DFT results

crystal & symmetry & case & method & result \\
\hline
V3S5 & P1 & - & GGA-PBEsol & electronic DOS in a window of about ±0.4 eV centered on the Fermi energy 0.427 states/eV per atom; spin polarization near the Fermi level 23.62 %; maximum site-projected spin moment 0.522 μB \\
Hf2Ga2Al & P4/mbm & - & r²SCAN & a-axis lattice constant 6.639 Å; c 4.016 Å \\
Ag11CuSn3Sb & Pmm2 & - & optB88-vdW & electronic DOS in a window of about ±0.4 eV centered on the Fermi energy 0.263 states/eV per atom \\
Rb3K2CuAs2 & R-3m & - & HISS & modulus of rigidity (Hill average) 8.71 GPa; VRH Young's modulus 22.57 GPa; elastic stiffness c11 35.37 GPa; elastic stiffness c12 13.35 GPa; elastic stiffness c13 4.93 GPa; elastic stiffness c33 48.94 GPa \\
ordered ZnSe0.6Te0.4 & R3m & neutral Zn vacancy (site 5 of 5), 40-atom cell & optB88-vdW & calculated widest gap in the density of states around EF 0.827 eV; calculated highest occupied to lowest unoccupied eigenvalue gap 0.000 eV \\
X1-LSO & - & Ce replacing Lu (site 2 of 2), 1 in 8 & DD-r²SCANH & calculated highest occupied to lowest unoccupied eigenvalue gap 5.398 eV; net magnetic moment of the simulation cell (spin only) 1 μB; maximum site-projected spin moment 0.935 μB \\
NaFe2BiO6 & R3 & - & r²SCAN & maximum site-projected spin moment 3.686 μB \\
Rb2Zn2OS2 & C2/m & neutral Zn vacancy, 28-atom cell, from the pure elements & MACE-MPA-0 (machine-learned potential) & formation energy 2.95 eV \\